Simulation summary

## Sb2S3(100) [Pnma] on GaN(11-20) [P63mc]
r2SCAN+rVV10 with HSE06 band edges results
valence offset (film less substrate): 1.11 eV
conduction offset (film less substrate): -0.31 eV